Computed values

Task: estimate the DFT (r2SCAN) result for LaRh$_{3}$ (space group P6$_{3}$/mmc).
Answer: bare Drude plasma energy 3.58 eV, lowest bare plasma energy over all polarisations 3.33 eV, energy of the lowest plasmon mode 10.29 eV, plasmonic FOM (−Re ε/Im ε) at 633 nm 0.40, fraction of incident sunlight absorbed by an opaque specimen 35 % and daylight transmittance of a 10 nm film 18 %